We ran r2SCAN+rVV10 on tetragonal Mn1 N2 Na2 in I-4 and found that its largest atomic magnetic moment is 2.64 μ_B and its volume magnetization μ0M is 0.18 T.

When triclinic As2 Ba1 Co2 O8 in P-1 is calculated with DFT (PBE), the largest atomic magnetic moment is 2.48 μ_B, the volume magnetization μ0M is 0.00 T and the energy advantage of parallel spin alignment over the best alternative arrangement is -14 meV per magnetic atom. When As2 Ba1 Co2 O8 (R-3) is measured, the ordered moment is 2.9 μB (single crystal, for Co, 4.2 K, helimagnetic, moments in (001) plane, neutron diffraction).

We ran r2SCAN meta-GGA on Sm4Bi3 in I-43d (remark: 4f moments left out) and found that its largest atomic magnetic moment is 0.31 μ_B, its volume magnetization μ0M is 0.14 T, its magnitude of the spin polarisation P at the Fermi energy is 18 % and its energy advantage of parallel spin alignment over the best alternative arrangement is 14 meV per magnetic atom.

We ran DFT (PBE) on tetragonal N1 Te1 U1 in P4/nmm and found that its largest atomic magnetic moment is 0.93 μ_B, its volume magnetization μ0M is 0.18 T, its magnitude of the spin polarisation P at the Fermi energy is 100 % and its energy advantage of parallel spin alignment over the best alternative arrangement is 10 meV per magnetic atom.

When orthorhombic Mn1 Te2 in Pnnm is calculated with r2SCAN+rVV10, the largest atomic magnetic moment is 4.28 μ_B, the volume magnetization μ0M is 0.00 T, the magnitude of the spin polarisation P at the Fermi energy is 0.0 % and the energy advantage of parallel spin alignment over the best alternative arrangement is -63 meV per magnetic atom. When Mn1 Te2 (pyrite, Pa-3) is measured, the ordered moment is 5 μB (for Mn).

We ran r2SCAN meta-GGA on triclinic Na2 O6 Os1 Sb1 in P-1 and found that its largest atomic magnetic moment is 0.99 μ_B, its volume magnetization μ0M is 0.00 T and its energy advantage of parallel spin alignment over the best alternative arrangement is -110 meV per magnetic atom.

We ran DFT (PBEsol) on rhombohedral Fe1 Na2 O6 Rh1 in R3 (remark: the magnetic order is undecided) and found that its largest atomic magnetic moment is 1.76 μ_B, its volume magnetization μ0M is 0.10 T and its energy advantage of parallel spin alignment over the best alternative arrangement is 0.0 meV per magnetic atom.

We ran r2SCAN meta-GGA on tetragonal Cr1 Ir1 O4 in P-421m and found that its largest atomic magnetic moment is 1.98 μ_B, its volume magnetization μ0M is 0.28 T, its magnitude of the spin polarisation P at the Fermi energy is 4 % and its energy advantage of parallel spin alignment over the best alternative arrangement is 58.9 meV per magnetic atom.

We ran r2SCAN meta-GGA on hexagonal Ge3 La1 Mn1 in P63/mmc and found that its largest atomic magnetic moment is 3.43 μ_B, its volume magnetization μ0M is 0.36 T, its magnitude of the spin polarisation P at the Fermi energy is 44 % and its energy advantage of parallel spin alignment over the best alternative arrangement is 86 meV per magnetic atom.

When hexagonal Gd1 Rh6 Zn3 in P6/mmm is calculated with r2SCAN meta-GGA, the largest atomic magnetic moment is 7.07 μ_B, the volume magnetization μ0M is 0.39 T, the magnitude of the spin polarisation P at the Fermi energy is 46 % and the energy advantage of parallel spin alignment over the best alternative arrangement is 14 meV per magnetic atom.

We ran r2SCAN meta-GGA on Rh11Pt7B2 in Pm and found that its largest atomic magnetic moment is 0.43 μ_B, its volume magnetization μ0M is 0.00 T, its magnitude of the spin polarisation P at the Fermi energy is 0.0 % and its energy advantage of parallel spin alignment over the best alternative arrangement is -1 meV per magnetic atom.

We ran r2SCAN meta-GGA on tetragonal Mn1 Rh2 Te2 Ti1 in I-42d and found that its largest atomic magnetic moment is 4.27 μ_B, its volume magnetization μ0M is 0.00 T and its energy advantage of parallel spin alignment over the best alternative arrangement is -30 meV per magnetic atom.